Simulation summary

hexagonal LuYIr6B3C (P-6m2) by revPBE -> average DOS within approximately ±0.4 eV of the Fermi level 0.354 states/eV per atom
gamma-Ta5Si3, neutral missing silicon atom (VSi), supercell of 32 atoms by PBE -> average DOS within approximately ±0.4 eV of the Fermi level 0.631 states/eV per atom
monoclinic Bi2InSbTe6 (Cm), neutral missing tellurium atom (VTe) (site 1 of 6), supercell of 30 atoms by PBE+D3(BJ) -> average DOS within approximately ±0.4 eV of the Fermi level 0.269 states/eV per atom
trigonal AlVC2 (P3m1), titanium atom occupying a vanadium lattice site (Ti_V) (5-fold site), biaxially strained by +2% in the ordered crystal's own (0001) plane, 1 out of 8 by PBE -> average DOS within approximately ±0.4 eV of the Fermi level 0.308 states/eV per atom
rock-salt YS (Fm-3m) by PBE -> average DOS within approximately ±0.4 eV of the Fermi level 0.473 states/eV per atom
orthorhombic MnPd2 (Pnma), neutral manganese on the palladium site (MnPd) (site 1 of 2), supercell of 24 atoms by PBEsol -> average DOS within approximately ±0.4 eV of the Fermi level 0.540 states/eV per atom, spin polarization near the Fermi level -2.96 %, total spin magnetic moment of the cell 4.342 μB, maximum local spin moment 3.732 μB
orthorhombic W2MoSi6 (Fmmm), neutral missing silicon atom (VSi) (next to 1 Mo, 5 Si and 4 W), supercell of 27 atoms by LDA -> average DOS within approximately ±0.4 eV of the Fermi level 0.361 states/eV per atom
orthorhombic LaAu2 (Imma), neutral hydrogen at an interstitial site (H_i), supercell of 24 atoms by revPBE -> average DOS within approximately ±0.4 eV of the Fermi level 0.687 states/eV per atom
tetragonal TiNbAl6 (P4/mmm), tin atom occupying an aluminum lattice site (SnAl) (next to 8 Al and 4 Nb), 1-in-24 replacement by PBEsol -> average DOS within approximately ±0.4 eV of the Fermi level 0.300 states/eV per atom
monoclinic Ta2MoReS4Te4 (Pm) by PBEsol (remark: doubtful) -> average DOS within approximately ±0.4 eV of the Fermi level 0.273 states/eV per atom
hexagonal HfN (P63/mmc) by r²SCAN (remark: doubtful: the average over energy may be far from the value at the Fermi level itself, and can even change the other way) -> average DOS within approximately ±0.4 eV of the Fermi level 0.224 states/eV per atom
hexagonal NbMoSe2Te2 (P-6m2) by PBE (remark: doubtful) -> average DOS within approximately ±0.4 eV of the Fermi level 0.479 states/eV per atom
FeB-type TiSi (Pnma) by PBEsol -> average DOS within approximately ±0.4 eV of the Fermi level 0.421 states/eV per atom
tetragonal NaLiFe2As2 (P4mm), phosphorus atom occupying an arsenic lattice site (PAs) (site 2 of 2), 1-in-8 replacement by revTPSS -> average DOS within approximately ±0.4 eV of the Fermi level 0.576 states/eV per atom
Ga4NAs3 (Cm) by LDA -> average DOS within approximately ±0.4 eV of the Fermi level 0.074 states/eV per atom
rhombohedral CdSnAs2 (R-3m), aluminum atom occupying a tin lattice site (AlSn), 1-in-7 replacement by optB88-vdW -> average DOS within approximately ±0.4 eV of the Fermi level 0.514 states/eV per atom
Li2Mg3As2Se (P4/mmm) by PBE+D3(BJ) -> average DOS within approximately ±0.4 eV of the Fermi level 0.196 states/eV per atom
rhombohedral Si2CGe (R3m), phosphorus atom occupying a silicon lattice site (PSi) (next to 1 Ge and 3 Si), 1-in-14 replacement by PBEsol -> average DOS within approximately ±0.4 eV of the Fermi level 0.178 states/eV per atom
hexagonal SnGe3 (P63mc) by WC -> average DOS within approximately ±0.4 eV of the Fermi level 0.080 states/eV per atom
Ta3WMo2 (Amm2), neutral Ta vacancy (next to 2 Mo, 4 Ta and 2 W), 36-atom cell by PBEsol -> average DOS within approximately ±0.4 eV of the Fermi level 0.737 states/eV per atom
tetragonal PtNiSi2 (P4mm), lead atom occupying a platinum lattice site (PbPt), doped with 12.5% lead by r2SCAN+rVV10 -> average DOS within approximately ±0.4 eV of the Fermi level 0.374 states/eV per atom
rhombohedral SnSi4C3Ge2 (R3m), phosphorus atom occupying a germanium lattice site (PGe) (site 1 of 2), 1-in-8 replacement by PBE -> average DOS within approximately ±0.4 eV of the Fermi level 0.149 states/eV per atom
tetragonal Y3InP3N (P4/mmm) by PBEsol -> average DOS within approximately ±0.4 eV of the Fermi level 0.233 states/eV per atom
GeGaSbTe4, aluminum atom occupying a germanium lattice site (AlGe) in a sheet, 1-in-4 replacement by PBEsol -> average DOS within approximately ±0.4 eV of the Fermi level 0.376 states/eV per atom